We ran an independent-particle absorption spectrum (r²SCAN, shifted to HSE06's gap) on potassium titanium oxide (K2TiO3) (Cmcm, #63) (gap: HSE06, wavelength: 589, thickness: 500) and found that its theoretical absorption onset offset E_onset − E_g is 0.03 eV, its n(589 nm) is 1.81 and its refractive-index anisotropy at 589 nm is 0.071.
When MnGa2Se4 (I-4) (gap: HSE06, wavelength: 589, thickness: 500) is calculated with an independent-particle absorption spectrum (r²SCAN, shifted to HSE06's gap), the theoretical absorption onset offset E_onset − E_g is 0.08 eV, the n(589 nm) is 2.70 and the refractive-index anisotropy at 589 nm is 0.009.
We ran an independent-particle absorption spectrum (r²SCAN, shifted to G0W0's gap) on rocksalt MgO (gap: G0W0, wavelength: 589, thickness: 500) and found that its theoretical absorption onset offset E_onset − E_g is 0.00 eV, its n(589 nm) is 1.64 and its refractive-index anisotropy at 589 nm is 0.000. In the lab, MgO (Fm-3m) shows a refractive index of 1.7366 (at 589 nm, isotropic).
We ran an independent-particle absorption spectrum (r²SCAN, shifted to HSE06's gap) on trirutile MgSb2O6 (gap: HSE06, wavelength: 589, thickness: 500) and found that its theoretical absorption onset offset E_onset − E_g is 0.78 eV, its n(589 nm) is 1.91 and its refractive-index anisotropy at 589 nm is 0.078. Measurements on it find a refractive index of 1.885 (bystromite, at 589 nm).
We ran an independent-particle absorption spectrum (r²SCAN, shifted to HSE06's gap) on Li1 O24 P6 Ti4 Tl1 (R-3, #148) (gap: HSE06, wavelength: 589, thickness: 500) and found that its theoretical absorption onset offset E_onset − E_g is 0.05 eV, its n(589 nm) is 1.94 and its refractive-index anisotropy at 589 nm is 0.044.
We ran an independent-particle absorption spectrum (r²SCAN, shifted to HSE06's gap) on Ba1 F1 Mg1 P1 (P4/nmm, #129) (gap: HSE06, wavelength: 415, thickness: 500) and found that its theoretical absorption onset offset E_onset − E_g is 0.68 eV, its n(415 nm) is 2.77 and its refractive-index anisotropy at 415 nm is 0.155.
When BiO(CH4N2)(CH4PO3N2)(CH5PO3N2)2(OH)2 (P1, #1) (gap: HSE06, wavelength: 589, thickness: 500) is calculated with an independent-particle absorption spectrum (r²SCAN, shifted to HSE06's gap), the theoretical absorption onset offset E_onset − E_g is 0.05 eV, the n(589 nm) is 1.73 and the refractive-index anisotropy at 589 nm is 0.238.
We ran an independent-particle absorption spectrum (r²SCAN, shifted to HSE06's gap) on α-Y2TiO5 (gap: HSE06, wavelength: 589, thickness: 500) and found that its theoretical absorption onset offset E_onset − E_g is 0.17 eV, its n(589 nm) is 2.00 and its refractive-index anisotropy at 589 nm is 0.016.
We ran an independent-particle absorption spectrum (r²SCAN+U, shifted to HSE06's gap) on cesium manganese fluoride (Cs2MnF4) (I4/mmm, #139) (gap: HSE06, wavelength: 589, thickness: 500) and found that its theoretical absorption onset offset E_onset − E_g is 1.16 eV, its n(589 nm) is 1.56 and its refractive-index anisotropy at 589 nm is 0.001.
When barium strontium oxide (BaSr2O3) (P-3m1, #164) (gap: HSE06, wavelength: 589, thickness: 500) is calculated with an independent-particle absorption spectrum (r²SCAN, shifted to HSE06's gap), the theoretical absorption onset offset E_onset − E_g is 0.01 eV, the n(589 nm) is 1.90 and the refractive-index anisotropy at 589 nm is 0.002.
When ZnInPS (R3m) (gap: HSE06, wavelength: 589, thickness: 500) is calculated with an independent-particle absorption spectrum (r²SCAN, shifted to HSE06's gap), the theoretical absorption onset offset E_onset − E_g is 0.15 eV, the n(589 nm) is 2.88 and the refractive-index anisotropy at 589 nm is 0.061.
We ran an independent-particle absorption spectrum (r²SCAN, shifted to HSE06's gap) on orthorhombic AgInS2 (gap: HSE06, wavelength: 589, thickness: 500) and found that its theoretical absorption onset offset E_onset − E_g is 0.07 eV, its n(589 nm) is 2.65 and its refractive-index anisotropy at 589 nm is 0.076. In the lab, AgInS2 (chalcopyrite, I-42d) shows a refractive index of 2.5.